Simulation summary

According to r2SCAN meta-GGA, AlIn$_2$MnS$_6$ (space group C2/c) has a rms displacement along one axis at 298 K (Mn) of 0.099 Å, a rms displacement along one axis at 298 K (In) of 0.103 Å, a rms displacement along one axis at 298 K (Al) of 0.098 Å and a rms displacement along one axis at 298 K (S) of 0.112 Å.
At the r2SCAN meta-GGA level, Sr2GdRuO6 (space group P21/c) shows a rms displacement along one axis at 298 K (Sr) of 0.090 Å, a rms displacement along one axis at 298 K (Gd) of 0.065 Å, a rms displacement along one axis at 298 K (Ru) of 0.055 Å and a rms displacement along one axis at 298 K (O) of 0.092 Å.
At the r2SCAN+U+rVV10 level, Cl$_9$Cs$_3$W$_2$ (space group P6$_3$/mmc) shows a rms displacement along one axis at 298 K (Cs) of 0.156 Å, a rms displacement along one axis at 298 K (W) of 0.122 Å and a rms displacement along one axis at 298 K (Cl) of 0.148 Å.
At the r2SCAN meta-GGA level, C$_2$NiSr (space group Amm2) shows a rms displacement along one axis at 298 K (Sr) of 0.076 Å, a rms displacement along one axis at 298 K (Ni) of 0.070 Å and a rms displacement along one axis at 298 K (C) of 0.078 Å.
At the r2SCAN meta-GGA level, NiIr7 (space group Fm-3m) shows a rms displacement along one axis at 298 K (Ni) of 0.065 Å and a rms displacement along one axis at 298 K (Ir) of 0.050 Å.
At the r2SCAN+U level, F$_6$Fe$_2$Mn (space group P4$_2$/mnm) shows a rms displacement along one axis at 298 K (Mn) of 0.091 Å, a rms displacement along one axis at 298 K (Fe) of 0.086 Å and a rms displacement along one axis at 298 K (F) of 0.116 Å.
According to r2SCAN meta-GGA, AlLaO$_3$ (space group Cmcm) has a rms displacement along one axis at 298 K (La) of 0.070 Å, a rms displacement along one axis at 298 K (Al) of 0.068 Å and a rms displacement along one axis at 298 K (O) of 0.086 Å.
At the r2SCAN+rVV10 level, ordered Ba$_{0.2}$Sr$_{0.8}$Te (space group I4/mmm) shows a rms displacement along one axis at 298 K (Ba) of 0.107 Å, a rms displacement along one axis at 298 K (Sr) of 0.114 Å and a rms displacement along one axis at 298 K (Te) of 0.109 Å.
At the r2SCAN+rVV10 level, Cs3As2Cl9 (space group P-3m1) shows a rms displacement along one axis at 298 K (Cs) of 0.164 Å, a rms displacement along one axis at 298 K (As) of 0.128 Å and a rms displacement along one axis at 298 K (Cl) of 0.160 Å.
According to r2SCAN meta-GGA, Zr3Te (space group I-4) has a rms displacement along one axis at 298 K (Zr) of 0.079 Å and a rms displacement along one axis at 298 K (Te) of 0.079 Å.
At the r2SCAN meta-GGA level, AlCuSeTe (space group Cc) shows a rms displacement along one axis at 298 K (Cu) of 0.128 Å, a rms displacement along one axis at 298 K (Al) of 0.100 Å, a rms displacement along one axis at 298 K (Te) of 0.096 Å and a rms displacement along one axis at 298 K (Se) of 0.097 Å.
At the r2SCAN meta-GGA level, YNbO4 (space group P2/c) shows a rms displacement along one axis at 298 K (Y) of 0.063 Å, a rms displacement along one axis at 298 K (Nb) of 0.059 Å and a rms displacement along one axis at 298 K (O) of 0.078 Å.
At the r2SCAN+rVV10 level, In8SbAs7 (space group F-43m) shows a rms displacement along one axis at 298 K (In) of 0.117 Å, a rms displacement along one axis at 298 K (Sb) of 0.112 Å and a rms displacement along one axis at 298 K (As) of 0.108 Å.
At the r2SCAN meta-GGA level, GdLi$_3$P$_2$ (space group P-3m1) shows a rms displacement along one axis at 298 K (Li) of 0.125 Å, a rms displacement along one axis at 298 K (Gd) of 0.076 Å and a rms displacement along one axis at 298 K (P) of 0.080 Å.
At the r2SCAN meta-GGA level, epsilon-S$_3$Tm$_2$ shows a rms displacement along one axis at 298 K (Tm) of 0.087 Å and a rms displacement along one axis at 298 K (S) of 0.095 Å.
According to r2SCAN+U, Ba3CrHf2O9 (space group C2/m) has a rms displacement along one axis at 298 K (Ba) of 0.073 Å, a rms displacement along one axis at 298 K (Cr) of 0.057 Å, a rms displacement along one axis at 298 K (Hf) of 0.053 Å and a rms displacement along one axis at 298 K (O) of 0.079 Å.